Computed values

Q: What does DFT-PBEsol give for Al4B2As5Sb (space group P3m1)?
A: The heat of formation is -0.01 eV atom⁻¹.

Q: What does PET-OMat-S (machine-learned potential) give for RuB2-type OsB2?
A: The heat of formation is -0.20 eV atom⁻¹.

Task: estimate the DFT-r2SCAN result for Ru3Ni (space group P4/mmm).
Answer: heat of formation 0.17 eV atom⁻¹

Q: What does rVV10 give for SnW2Se4Te2 (space group P3m1)?
A: The heat of formation is -0.23 eV atom⁻¹.

Task: estimate the DFT-PBEsol result for Pd4MnTi3 (space group P4/mmm).
Answer: heat of formation -0.54 eV atom⁻¹

Task: estimate the DFT-HSE06 result for Zn2Hg2MgTe5 (space group Imm2).
Answer: heat of formation -0.55 eV atom⁻¹

Task: estimate the N12 result for Cd2SnPb2Se5 (space group I4mm).
Answer: heat of formation -0.39 eV atom⁻¹

Q: What does DFT-r2SCAN give for Cd4GeTe5 (space group R-3m)?
A: The heat of formation is -0.33 eV atom⁻¹.

Task: estimate the PET-OMat-S (machine-learned potential) result for Au5Co (space group Cmmm) (remark: not the ground state).
Answer: heat of formation 0.12 eV atom⁻¹

Q: What does DFT-r2SCAN give for Al6CuIr (space group P-6m2)?
A: The heat of formation is -0.34 eV atom⁻¹.

Task: estimate the r2SCAN+D3(BJ) result for Al5InP5Sb (space group Cm) (remark: doubtful: it includes the strain energy of another functional's geometry).
Answer: heat of formation -0.55 eV atom⁻¹

Q: What does DFT-PBEsol give for Cu4Pt5Rh (space group P4/mmm)?
A: The heat of formation is -0.10 eV atom⁻¹.